Computed values

trisilylamine adsorbed on amorphous Si3N4 with 4.3 NH2 and 4.3 NH per nm², coverage 0.86 per nm², intact
functional: HSE06-D3//r²SCAN+rVV10
remark: not checked against measurements; one small patch, and a learned potential made the glass; the surface is metastable, as it has a lower form
E$_{ads}$ (negative for stable adsorption): -0.91 eV

SiMe3(OH) adsorbed on α-cristobalite SiO2(101) with 2.4 OSiMe3 and 2.4 OH per nm², coverage 0.61 per nm², intact
functional: r²SCAN+rVV10
remark: not checked against measurements; distant slab atoms move, so it may depend on the cell's size; one of several forms of this termination
E$_{ads}$ (negative for stable adsorption): -0.71 eV

GeH4 adsorbed on fluorinated α-Al2O3(0001), with 15.3 bridging F per nm², coverage 0.73 per nm², intact
functional: HSE06-D3//r²SCAN+rVV10
remark: not checked against measurements
E$_{ads}$ (negative for stable adsorption): -0.24 eV

Ti(OMe)4 adsorbed on Si(100)-(2×1), with one H on each dimer atom, coverage 0.85 per nm², intact
functional: HSE06-D3//r²SCAN+rVV10
remark: not checked against measurements; counts from the monomer, though the vapour can be largely dimers
E$_{ads}$ (negative for stable adsorption): -0.64 eV

CH$_{3}$Cl/C49-TiSi$_{2}$(021) (Si-terminated, a < c < b)
functional: rev-vdW-DF2
remark: this method missed its lab check
adsorption energy (negative values indicate binding): -0.28 eV
formation energy relative to CH$_{4}$(g), HCl(g) and H$_{2}$(g): 0.56 eV

N$_{2}$ on Si-terminated RhSi(011) (MnP prototype, axes b < a < c)
functional: rev-vdW-DF2
remark: this method missed its lab check
adsorption energy (negative values indicate binding): -0.11 eV
formation energy referenced to gas-phase NH$_{3}$ and H$_{2}$: 1.58 eV

MoCl$_{4}$ adsorbed on Mo(110) with an O precoverage of 10.7 nm⁻², surface cell area 1.12 nm²
functional: RPBE//rev-vdW-DF2
remark: the same calculation in rev-vdW-DF2 missed its lab check on clean surfaces; it may split as it lands; a ligand has nearly left the adsorbed molecule; the layer has a lower arrangement that the search missed
adsorption energy (negative values indicate binding): -0.37 eV

1,2,4-triazole adsorbed on hydroxylated monoclinic HfO2(-111), with 2.3 terminal OH and 2.3 bridging OH per nm², molecular adsorbate, areal density 0.76 nm⁻²
functional: ωB97M-V//r²SCAN+rVV10
remark: not checked against measurements
E$_{ads}$ (negative for stable adsorption): -1.70 eV

CH3C(CH3)NH adsorbed on N/Ti-terminated TiN(100)
functional: RPBE//rev-vdW-DF2
remark: the same calculation in rev-vdW-DF2 missed its lab check
adsorption energy (negative values indicate binding): -0.27 eV
formation energy relative to CH$_{4}$(g), NH$_{3}$(g) and H$_{2}$(g): 3.21 eV

NO adsorbed on Rh(211)
functional: optB88-vdW//rev-vdW-DF2
remark: the same calculation in rev-vdW-DF2 missed its lab check
adsorption energy (negative values indicate binding): -2.83 eV
formation energy relative to NH$_{3}$(g), H$_{2}$O(g) and H$_{2}$(g): 1.27 eV

adsorbed H$_{2}$O$_{2}$ on the Si$_{0.5}$Ge$_{0.5}$(100)-2×1 surface with singly H-terminated dimers (one H per dimer atom), molecular adsorbate, areal density 0.82 nm⁻²
functional: HSE06-D3//r²SCAN+rVV10
remark: not checked against measurements; one random arrangement of the alloy; at best metastable, as a reacted form is lower in r2SCAN+rVV10
E$_{ads}$ (negative for stable adsorption): -0.27 eV

H2S adsorbed on bare Ir(111), coverage 0.98 per nm², intact
functional: vdW-DF2
remark: the same calculation in r2SCAN+rVV10 missed its lab check; at best metastable, as a reacted form is lower in r2SCAN+rVV10
E$_{ads}$ (negative for stable adsorption): -0.67 eV

acetylacetone (enol) adsorbed on Ru(0001), with a full layer of H in fcc hollows, molecular adsorbate, areal density 0.99 nm⁻²
functional: rev-vdW-DF2
remark: not checked against measurements
E$_{ads}$ (negative for stable adsorption): -0.55 eV

HfCl$_{4}$ on clean Cu(111), molecular adsorbate, areal density 1.14 nm⁻²
functional: RPA@PBEsol//r²SCAN+rVV10
remark: not checked against measurements; the RPA's k-mesh may be too coarse
E$_{ads}$ (negative for stable adsorption): -0.76 eV

SiHMe3 adsorbed on 4H-SiC(0001), with one H on each top Si atom, molecular adsorbate, areal density 1.02 nm⁻²
functional: ωB97M-V//r²SCAN+rVV10
remark: not checked against measurements
E$_{ads}$ (negative for stable adsorption): -0.32 eV

CH2F2 adsorbed on bare RuAl(110), coverage 1.00 per nm², intact
functional: vdW-DF2
remark: the same calculation in r2SCAN+rVV10 missed its lab check
E$_{ads}$ (negative for stable adsorption): -0.21 eV